B3LYP-D4/C-PCM with no outer waters run on [Te(H2PO4)(OH)3] dissolved in water, seesaw, singlet, ligand bound by 1 phosphoryl O, protonated at phosphoryl O ×2; ligand, in any protonation state: phosphate finished: highest harmonic frequency = 3722 cm⁻¹
B3LYP-D4/C-PCM with no outer waters run on [Ti(C6H6O7)(OH)(H2O)2] dissolved in water, distorted octahedral, doublet, ligand bound by 1 alcohol OH and 2 carboxyl O, protonated at carboxyl O and coordinated alcohol O; ligand, in any protonation state: citrate finished: highest harmonic frequency = 3824 cm⁻¹
B3LYP-D4/C-PCM with no outer waters run on Y(C2H4O7P2)(H2O)4⁻ (aq), capped trigonal prismatic, singlet, ligand bound by 3 phosphoryl O, protonated at alcohol O; ligand, in any protonation state: 1-hydroxyethane-1,1-diphosphonate finished: highest harmonic frequency = 3836 cm⁻¹
B3LYP-D4/C-PCM with no outer waters run on aqueous [SiO(C6H5O)(OH)2]⁻, tetrahedral, singlet, ligand bound by 1 phenolic O; ligand, in any protonation state: phenolate finished: highest harmonic frequency = 3819 cm⁻¹
B3LYP-D4/C-PCM with no outer waters run on aqueous [Fe(C7H4O3)(H2O)4]⁺ ion, octahedral, sextet, ligand bound by 1 carboxyl O and 1 phenolic O; ligand, in any protonation state: salicylate finished: highest harmonic frequency = 3819 cm⁻¹
B3LYP-D4/C-PCM with no outer waters run on CeF4(OH)(H2O)2⁻ (aq), pentagonal bipyramidal, singlet finished: highest harmonic frequency = 3846 cm⁻¹
B3LYP-D4/C-PCM with no outer waters run on [WO2F2(OH)2]³⁻ anion in water, octahedral, doublet finished: highest harmonic frequency = 3786 cm⁻¹
B3LYP-D4/C-PCM with no outer waters run on [Ga(C5H10NO2S)(H2O)4]²⁺(aq), octahedral, singlet, ligand bound by 1 amine N and 1 carboxyl O; ligand, in any protonation state: L-methioninate finished: highest harmonic frequency = 3792 cm⁻¹
B3LYP-D4/C-PCM with no outer waters run on aqueous [Bi(C2H8N2)2(H2O)4]³⁺, distorted dodecahedral, singlet, ligand bound by 4 amine N; ligand, in any protonation state: ethylenediamine finished: highest harmonic frequency = 3837 cm⁻¹
B3LYP-D4/C-PCM with no outer waters run on aqueous [Hf(C2H4NO2)(OH)2(H2O)3]⁺ ion, pentagonal bipyramidal, singlet, ligand bound by 1 amine N and 1 carboxyl O; ligand, in any protonation state: glycinate finished: highest harmonic frequency = 3871 cm⁻¹
B3LYP-D4/C-PCM with no outer waters run on [GeF(OH)(H2O)2] dissolved in water, seesaw, singlet finished: highest harmonic frequency = 3824 cm⁻¹
B3LYP-D4/C-PCM with no outer waters run on aqueous [Fe(CN)2(H2O)4]⁺, octahedral, doublet, ligand bound by 2 C; ligand, in any protonation state: cyanide finished: highest harmonic frequency = 3797 cm⁻¹
B3LYP-D4/C-PCM with no outer waters run on aqueous [RuO(C2O4)(H2O)3], octahedral, triplet, ligand bound by 2 carboxyl O; ligand, in any protonation state: oxalate finished: highest harmonic frequency = 3808 cm⁻¹
B3LYP-D4/C-PCM with no outer waters run on aqueous [Ru(SO4)(OH)(H2O)4]⁻, octahedral, singlet, ligand bound by 1 sulfuryl O; ligand, in any protonation state: sulfate finished: highest harmonic frequency = 3804 cm⁻¹
B3LYP-D4/C-PCM with no outer waters run on Pb(C2O4)(OH)(H2O)⁻ (aq), distorted seesaw, singlet, ligand bound by 2 carboxyl O; ligand, in any protonation state: oxalate finished: highest harmonic frequency = 3820 cm⁻¹